crystal; symmetry; system; theory; remark; vertical emission energy for radiative hole capture at charge state -1 [eV]; vertical photoionisation energy for hole release from charge state 0 [eV]
monoclinic HfO₂; P2₁/c; Ti_Hf defect, net spin 0 μB at charge 0 and 1 μB at charge -1; DD-r2SCAN; "the host also self-traps holes; such values missed their lab check"; 3.00; 5.13